Q: What does N12-SX give for a sheet of CoSb2O3Br2?
A: The electron affinity is 2.97 eV.

Q: What does DFT (LDA) give for ordered MoReS2.5Te1.5 in Pm (remark: doubtful: it includes the strain energy of another functional's geometry)?
A: The formation energy is -0.51 eV per atom.

Task: estimate the HISS result for ordered Ta3W0.5Mo0.5(100) in I4/mmm (11.4 Å thick) (remark: doubtful).
Answer: density of states within about 0.2 eV of the Fermi level 0.780 states/eV per atom

Task: estimate the DFT-r2SCAN result for AuZr8(100) in I4/mmm (9.5 Å thick).
Answer: calculated band gap 0.00 eV

Task: estimate the DFT-PBEsol result for Ni5Pt4Mn(101) in P4/m (9.2 Å thick).
Answer: work function 4.96 eV

Task: estimate the DFT-PBEsol result for ordered In0.25Al0.75P0.5As0.5 in Cm.
Answer: elastic Debye temperature 378.2 K

Task: estimate the HSE06+D3(BJ) result for a nanosheet of ZrSHBr in R3m (1 monolayer).
Answer: calculated smallest direct gap 3.001 eV

Q: What does DFT-PBEsol give for Al4NiPtRu2 in P4/mmm (remark: without LO-TO splitting)?
A: The highest zone-center phonon frequency is 402 cm⁻¹.

Task: estimate the DFT-HSE06 result for the (11-20) surface of NbAuAl in P-6m2 (13.1 Å film).
Answer: density of states within about 0.2 eV of the Fermi level 0.340 states/eV per atom

Q: What does DFT-PBEsol give for ordered Ga0.6Al0.4P0.4Sb0.6(010) in Cm (8.3 Å thick)?
A: The electron affinity is 4.19 eV.

Task: estimate the r2SCAN+SOC result for Sc2SbTe(11-20) in R-3m (8.2 Å thick) (remark: doubtful: it includes the strain energy of another functional's geometry).
Answer: surface energy 0.91 J/m²

Q: What does DFT-r2SCAN give for the (11-20) surface of Fe2PtNi in R-3m (3.9 Å film)?
A: The net magnetic moment is 1.85 μB per atom.

Task: estimate the r2SCAN-L result for the neutral Mg self-interstitial in Ga4Au3MgSr2 in P-4m2 (cell size N_atoms = 30).
Answer: density of states within about 0.4 eV of the Fermi level 0.454 states/eV per atom

Task: estimate the DFT-r2SCAN result for Te substituting for Bi in Cu2BiO4 in C2/c (1 in 4).
Answer: substitution energy 1.13 eV

Q: What does SevenNet-l3i5 (machine-learned potential) give for Ti incorporated on the vanadium sublattice in Fe2VNb in P4/mmm (1 of 8 replaced) (remark: doubtful: it relaxed to a cell whose proportions differ from the given one's by over 8%)?
A: The substitution energy is -0.43 eV.

Q: What does vdW-DF2 give for Nb2Pd in Fmmm?
A: The calculated band gap is 0.00 eV.

Task: estimate the DFT-r2SCAN result for ordered Al0.8In0.2As0.4Sb0.6 in Cm.
Answer: mean electron effective mass 0.11 electron masses

Q: What does DFT-r2SCAN give for Al2IrSc(001) in Cmcm (3.5 Å thick)?
A: The density of states within about 0.2 eV of the Fermi level is 0.664 states/eV per atom.

Q: What does MACE-MPA-0 (machine-learned potential) give for Ga3Co2La3 in C2/m?
A: The bulk modulus is 64 GPa.

Task: estimate the DD-r2SCANH result for Co substituting for Pt (site 3 of 3) in PtS in P42/m (12.5% Co).
Answer: calculated widest gap near the Fermi level 0.578 eV, calculated gap between filled and empty levels 0.578 eV, net spin moment of the cell 1 μB and largest spin moment on one atom 1.161 μB
Experiment gives PtS (tetragonal, B17, P42/mmc) a band gap of 0.64 eV (polycrystal, thermal gap, p-type).

Q: What does DFT-r2SCAN give for Fe incorporated on the Ir sublattice (site 1 of 3) in AlIr5 in Cmmm (1 of 30 replaced)?
A: The density of states within about 0.4 eV of the Fermi level is 0.828 states/eV per atom, the spin polarisation near the Fermi level is 2.39 %, the net spin moment of the cell is 2.912 μB and the largest spin moment on one atom is 3.130 μB.

Task: estimate the HSEsol result for a slab cut parallel to the (110) plane of Ga2AuPt (roughly 9 angstroms thick, using the ordered phase's crystallographic axes).
Answer: work function 4.31 eV

Q: What does DFT-PBEsol give for CaLiSb(001) in Pnma (4.1 Å thick)?
A: The surface energy is 0.71 J/m².

Q: What does DFT-PBEsol give for a (110) film of PdSn (about 10 Å thick, with Si for the outermost Sn)?
A: The work function is 4.52 eV.